Pd6Cu5As (Immm)
functional: r2SCAN meta-GGA
real part of the dielectric function at 633 nm: -8.1
ε″(633 nm): 18

MgRh2Ti (Fm-3m)
functional: r2SCAN meta-GGA
real part of the dielectric function at 633 nm: 2.2
ε″(633 nm): 14

TlSc3N2 (P63/mmc)
functional: r2SCAN meta-GGA
real part of the dielectric function at 633 nm: -0.25
ε″(633 nm): 15

Gd2MgTl (Fm-3m)
functional: r2SCAN meta-GGA
real part of the dielectric function at 633 nm: 2.5
ε″(633 nm): 24